Computed values

high-temperature BaGeO₃; DFT-r2SCAN; calculated smallest valence-to-conduction band gap at the same k-point: 4.399 eV
B₃As₂Sb [P3m1], Sb_As⁰ (site 1 of 2), relative to the pure elements, supercell of 24 atoms; DFT-PBE (remark: doubtful: it includes the strain energy of another functional's geometry); E_f: 1.05 eV
Li2Sr2CTe [Pmn21], (100) surface, 8.2 Å film; DFT-PBEsol; electron affinity (EA): 2.24 eV
(110)-oriented zincblende MgSe surface, 10.5 Å thick film; vdW-DF; calculated band gap: 2.65 eV [expt.: bulk MgSe (zincblende, F-43m): band gap = 4.0 eV]
Hf₂ZrS₄Te₂ [C2/m]; PET-OMAD-S+D3(BJ) (machine-learned potential); elastic Debye temperature θD: 240.2 K
(001)-oriented monoclinic Ag₂CO₃ surface, 14.8 Å thick film; DFT-PBEsol; VBM depth below vacuum: 6.20 eV
BaSrTi₂O₆ [P4mm], V_O⁰ (site 1 of 4), relative to the pure elements, supercell of 30 atoms; DFT-PBE; E_f: 5.29 eV
TaN [P-62m]; DFT-PBE (remark: doubtful: it includes the strain energy of another functional's geometry); formation energy per atom: -1.37 eV per atom [expt.: TaN (phase not stated): formation enthalpy = -252.3 kJ/mol (298 K)]
ZrTa₅C₆ [P-3m1], N_C (site 1 of 3), sublattice concentration 1/24; PET-MAD-S 1.6 (machine-learned potential); substitution energy: -1.47 eV
(111)-oriented δ′-LiAl₃ surface [Pm-3m], 9.3 Å thick film; DFT-PBEsol; average nearest-neighbor distance: 2.803 angstrom; slab thickness between the outermost nuclei: 7.387 angstrom; smallest interatomic separation: 2.788 angstrom
(010)-oriented orthorhombic PbCl₂ surface, 9.0 Å thick film; DFT (LDA) (remark: doubtful: it includes the strain energy of another functional's geometry); surface formation energy: 0.26 J m-2
ordered W₀.₅Mo₀.₅S₂, free-standing 2D crystal; DFT-HSE06; VBM depth below vacuum: 6.29 eV
BN [P-6m2], sheet, 5 layers; DFT-PBE; hole eff. mass (directional harmonic avg.): 5.773 mₑ
In2Ga3AlN6 [P3m1], neutral Ga vacancy (site 1 of 3), 36-atom cell; DFT-r2SCAN (remark: doubtful: the moment doesn't fit the electron count, so bands are partly filled on this k-mesh); net magnetic moment of the simulation cell (spin only): 2.75 μB; maximum local spin moment: 0.601 μB
(001)-oriented PdPtTe₂ surface [C2/m], 6.8 Å thick film; PET-OMAD-S (machine-learned potential); surface formation energy: 0.73 J m-2
Sc2InAlO6 [R3], Ce substituting for Sc (site 1 of 2), 1 in 8; DFT-PBEsol; net magnetic moment of the simulation cell (spin only): 0.925 μB; maximum local spin moment: 0.786 μB
MoCoSi, (110) thin film, ca. 8 Å thick, in the ordered crystal's own setting; DFT-PBE; VBM depth below vacuum: 4.74 eV
ordered CdS₀.₅Te₀.₅ [P3m1]; PET-OMat-S+D3(BJ) (machine-learned potential); volume: 29.8 A^3/atom
ordered Sb₂Se₁.₅Te₁.₅ [Pm], free-standing 2D crystal, 1-layer-thick film; DFT (LDA); VBM depth below vacuum: 4.72 eV
(010)-oriented Ga₂AlAs₃ surface [Imm2], 18.1 Å thick film; DFT-PBE (remark: doubtful: it includes the strain energy of another functional's geometry); surface formation energy: 0.55 J m-2
ScN, (001) thin film, approximately 9 Å thick, with In on the outermost Sc sites; DFT-PBE; calculated band gap: 0.38 eV
SnGe3Se2Te2 [P1], neutral Te vacancy (next to 5 Ge and 1 Sn), 32-atom cell; DFT-HSE06 (remark: doubtful); net magnetic moment of the simulation cell (spin only): 0.000 μB
Sn₃GeSi₈ [P1]; DFT-PBE; hole eff. mass (directional harmonic avg.): 0.153 mₑ
BaCdPF [P4/nmm], (100) surface, 8.6 Å film; DFT-PBEsol; electron affinity (EA): 2.55 eV
CuInAlO₄ [R3m], Al_Cu⁰, relative to the pure elements, supercell of 28 atoms; SevenNet-l3i5 (machine-learned potential); E_f: -6.32 eV
NbSnS₂ [P6₃/mmc], In_Sn, sublattice concentration 1/8; SevenNet-l3i5 (machine-learned potential); substitution energy: -0.11 eV
(11-20)-oriented Mn₂SbBi surface [P-6m2], 8.4 Å thick film; PW91; electron work function: 4.25 eV
MgSn₃O₄ [Pmm2]; DFT (LDA); formation energy per atom: -1.77 eV per atom
(100)-oriented BiTaTe₄ surface [Pmn2₁], 5.8 Å thick film; PW91; calculated band gap: 0.34 eV
Sc₂BiFeO₆ [R3], Bi_Sc⁰ (site 1 of 2), 40-atom host supercell; DFT-PBE (remark: doubtful); calculated largest energy gap near the Fermi level: 0.734 eV; calculated HOMO-LUMO gap: 0.734 eV
NaLaHfSnO₆ [I-4]; DFT-r2SCAN; formation energy per atom: -3.00 eV per atom
ordered InSb₀.₇₅As₀.₂₅ [P-43m], Sn_In, dopant: Sn, 12.5%; DFT-r2SCAN; a-axis length: 6.485 angstrom; average distance from the impurity site to the 4 nearest atoms: 2.837 angstrom; ΔV_atom/V_atom: 1.650 %